Computed values

1. Mn$_{3}$P$_{2}$ (C2/m): r2SCAN+rVV10 E$_{form}$ -0.58 eV per atom
2. Mo4CH2 (Pbam): PBEsol D$_{calc}$ 9.32 g/cm³, energy relative to competing phases -27 meV per atom, D(E$_{F}$) 0.38 per eV per atom
3. HfTi$_{7}$MnB$_{18}$ (C2): r²SCAN compression modulus 248 GPa
4. InSe (I4/mmm): the RPA on formation and cohesion (on r2SCAN's orbitals) atomisation energy per atom within the random phase approximation (RPA) 2.99 eV per atom
5. SrZrO$_{3}$ (Imma): r²SCAN modulus of rigidity (G) 84 GPa, Young's modulus 215 GPa; vs experiment: SrZrO3 (perovskite, Pnma): Young's modulus 170 GPa
6. RbBC8 (P-6): HSE06 theoretical band gap 0.59 eV
7. Ta$_{3}$MoMn$_{4}$ (Im$\bar{3}$m): PBEsol logarithmically averaged phonon energy ħω_log 21.8 meV, λ⟨ω²⟩ 201 meV²
8. Ga2Sn2O5 (Pbcn): r2SCAN+rVV10 theoretical direct band gap 2.42 eV
9. Fe$_{4}$Al$_{2}$O$_{9}$ (P$\bar{3}$c1), (0001) surface plane: r²SCAN specific surface energy 1.28 J/m²
10. K$_{6}$CdP$_{2}$Te (R$\bar{3}$m): HSE06, on r2SCAN's cells pressure derivative of the energy gap calculated with HSE06 138 meV per GPa, HSE06 band gap volume deformation potential -2.28 eV
11. Rb$_{2}$GeF$_{6}$ (Fdd2): r²SCAN D$_{calc}$ 3.43 g/cm³, energy relative to competing phases 192 meV per atom, E$_{coh}$ per atom 3.99 eV per atom
12. Li$_{2}$Nb$_{3}$O$_{3}$ (Amm2): r²SCAN E$_{form}$ -1.92 eV per atom